* TiSnS4, ultrathin sheet: rVV10 IP 6.5 eV
* GaNbC2 (space group P6_3mc, #186), on the lattice of GaVC2: DFT (PBEsol) (remark: doubtful: the gap is so narrow that the bands may be crossed or inverted) calculated smallest valence-to-conduction band gap at the same k-point 0.418 eV
* HfTi2Mo3N6 (space group P3m1, #156): PET-OMAD-S (machine-learned potential) Voigt–Reuss–Hill shear modulus 173.9 GPa, Hill-averaged Young's modulus 437.5 GPa, C11 473.1 GPa, C12 160.2 GPa, C13 214.6 GPa, C33 622.7 GPa
* YGa5N6 (space group P-3m1, #164), on the lattice of YSc5N6: HSE06 hybrid DFT calculated smallest valence-to-conduction band gap at the same k-point 1.282 eV